Calculated properties

Crystal & Symmetry & Functional & Lattice parameter along the a axis [Å] & Cell parameter along the b axis [Å] & Unit cell dimension c [Å] & Conventional unit-cell parameter β [degrees] \\
\hline
AgFeTi3O8 (silver iron titanium oxide) & Cm & PBE+U & 12.44 & 3.820 & 6.637 & 107.3 \\